Simulation summary

Formula	Symmetry	System	Theory	Remark	EA [eV]
SnSSe	C2/c, no. 15	2D form, number of layers: 3	HISS	-	5.1
B2PSb	R3m, no. 160	(11-20) surface plane, 6.9 Å thick film	rSCAN	-	4.8
In4S2Se3Te	-	neutral Te antisite on the S site (site 1 of 2) in a sheet, cell size N_atoms = 20	DFT-PBEsol	doubtful	5.4
CaSe2O5	C2/c, no. 15	(001) surface plane, 13.4 Å thick film	BEEF-vdW	-	3.1
Pb3Zn2S5	C2/m, no. 12	(010) surface plane, 4.1 Å thick film	hybrid DFT (HSE06)	-	3.4
In5NP3As	Cm	(010) surface, 6.1 Å film	MS1	-	4.2
InGa4As5	Cm	(010) surface, 4.1 Å film	HSE12s	-	3.5
CdBr2	-	2D form	hybrid DFT (HSE06)	-	3.6
HfS2	-	Ti dopant on a Hf site in a sheet, 11.1% Ti doping	DFT (r2SCAN)	-	5.3
Mg2Ga2S2Se3	P-3m1, no. 164	2D form, number of layers: 2	HISS	-	3.5
LuYO4	-	thin (010)-oriented layer, film thickness ~7 Å, plane indexed on the ordered lattice, La replacing the outermost Lu atoms	hybrid DFT (HSE06)	-	1.0
MgZn2SSe2	I-4m2, no. 119	(100) surface plane, 7.9 Å thick film	DFT (r2SCAN)	-	3.4
In2PAs	Pmc21	(010) surface, 7.3 Å film	hybrid DFT (HSE06)	-	3.7
AuRhO2	P6_3/mmc, no. 194	(10-10) surface plane, 10.6 Å thick film	r2SCAN+D3(BJ)	-	4.8
Au2BrI	-	2D form	DFT (LDA)	doubtful	3.2
CaMgS2	-	thin (001)-oriented layer, film thickness ~8 Å, plane indexed on the ordered lattice, Mn replacing the outermost Mg atoms	DFT-PBEsol	-	3.2